vanadium selenide V₅Se₄ (#87), Hf incorporated on the vanadium sublattice (12-fold site), 1 in 15 by r2SCAN -> electronic DOS in a window of about ±0.4 eV centered on the Fermi energy 0.652 states/eV per atom
Mg₅HfAg₄ intermetallic (#123) by r2SCAN -> a 3.176 Å, lattice parameter c 18.58 Å, ρ 6.481 g/cm3, mean nearest-neighbor separation 2.885 Å, minimum atomic pair distance r_min 2.852 Å
spinel MgSc₂Se₄, neutral Mg self-interstitial, 28-atom cell by HSE06 (remark: doubtful) -> total magnetization of the cell 0.000 Bohr magnetons
sodium cobalt tin oxide Na₂CoSnO₄ (#10) by r2SCAN -> a 5.454 Å, lattice parameter b 3.116 Å, lattice parameter c 5.662 Å
strontium palladium telluride SrPdTe (#187) by r2SCAN -> a 4.644 Å, lattice parameter c 12.84 Å, ρ 6.684 g/cm3, mean nearest-neighbor separation 2.922 Å, minimum atomic pair distance r_min 2.681 Å
Hf₃TaS₂Se₆ (#10) by vdW-DF-C09 -> electronic DOS in a window of about ±0.4 eV centered on the Fermi energy 0.314 states/eV per atom
Ag₂SnSbTe₄ (#10), neutral missing Ag atom (site 1 of 2), 32-atom cell by r2SCAN -> average outward displacement of the defect's nearest neighbors 0.030 Å, largest host-atom relaxation distance 0.107 Å
hafnium niobium titanium carbide Hf₄Nb₂TiC₇ (#44), neutral missing Hf atom (site 1 of 4), 28-atom cell, from the pure elements by r2SCAN -> formation enthalpy 7.91 eV
Ag₂Ga₂SSe₃ (#5) by HSE06 -> calculated direct gap Eg,dir 1.588 eV
Mg₃HfTiMnN₆ (#5) by TASK (remark: doubtful) -> electron effective mass m* 1.20 m_0
Ti2Nb2CN3 (P4mm) by PBEsol -> calculated band gap 0.00 eV
Cr3Si-type Mo₃Si by HSE12s -> electronic DOS in a window of about ±0.4 eV centered on the Fermi energy 0.399 states/eV per atom
AlMg2SbO6 (R3) by PBEsol -> formation enthalpy -2.48 eV atom⁻¹
HfPd5Al (P4/mmm), Ti substituting for Hf, 12.5% Ti by r2SCAN -> electronic DOS in a window of about ±0.4 eV centered on the Fermi energy 0.189 states/eV per atom
strontium tin selenide Sr₅SnSe₆ (#12) by PBEsol -> Debye temperature from elastic constants 256.5 K
CaMg₄Au₂ intermetallic (#136) by r2SCAN+SOC (remark: doubtful: it includes the strain energy of another functional's geometry) -> formation enthalpy -0.54 eV atom⁻¹